DFT results

We ran harmonic transition-state theory on optB88-vdW//rev-vdW-DF2 on Al(CH3)3* → Al(CH3)2* + CH3* on Mo(110) precovered with 5.3 Cl atoms/nm² (cell cross-section 1.12 nm^2) (remark: the same calculation in rev-vdW-DF2 missed its lab check on clean surfaces' barriers; an adsorbed state may be short-lived; the layer rearranges into a higher form than its reference, and a lower one may exist; may be too fast, as any rise to the separated fragments isn't counted) and found that its decadic logarithm of the forward rate coefficient in s⁻¹ at 200 °C is 12.2, its decadic logarithm of the forward rate coefficient in s⁻¹ at 300 °C is 12.5 and its decadic logarithm of the forward rate coefficient in s⁻¹ at 400 °C is 12.7.
When the reaction Rh(acac)(cod)* → Rh(acac)* + cod* on Rh(111) precovered with 5.7 CO per nm² (1.57 nm² cell, acac: acetylacetonate, cod: 1,5-cyclooctadiene) is calculated with harmonic transition-state theory on r2SCAN+rVV10//rev-vdW-DF2 (remark: the same calculation in rev-vdW-DF2 missed its lab check on clean surfaces' barriers; only an estimate, as no saddle converged; the slab's lower magnetic state isn't used; may be too fast, as any rise to the separated fragments isn't counted), the decadic logarithm of the forward rate coefficient in s⁻¹ at 200 °C is -13.5, the decadic logarithm of the forward rate coefficient in s⁻¹ at 300 °C is -8.6, the decadic logarithm of the forward rate coefficient in s⁻¹ at 400 °C is -5.2 and the log10 of the reactive sticking coefficient at 300 °C, neglecting site blocking by the layer is 0.0.
We ran harmonic transition-state theory on r2SCAN+rVV10//rev-vdW-DF2 on the reaction cyclo[C(CH2C)CHCHCHCH]* → CHCHCHCHCCH2C* on Ir(100) (remark: the same calculation in rev-vdW-DF2 missed its lab check on barriers) and found that its decadic logarithm of the forward rate coefficient in s⁻¹ at 200 °C is 1.9, its decadic logarithm of the forward rate coefficient in s⁻¹ at 300 °C is 3.9, its decadic logarithm of the forward rate coefficient in s⁻¹ at 400 °C is 5.2 and its log10 of the reverse rate constant in s⁻¹ at 300 °C is 4.5.
We ran harmonic transition-state theory on optB88-vdW//rev-vdW-DF2 on the elementary step CH2CH* → CH2C* + H* at the Hf/N-terminated (100) surface of HfN (remark: the same calculation in rev-vdW-DF2 missed its lab check on barriers) and found that its decadic logarithm of the forward rate coefficient in s⁻¹ at 200 °C is -0.2, its decadic logarithm of the forward rate coefficient in s⁻¹ at 300 °C is 2.0, its decadic logarithm of the forward rate coefficient in s⁻¹ at 400 °C is 3.5 and its common logarithm of the rate constant of the back reaction in s⁻¹ per site, at 300 °C and unit coverages is 5.6.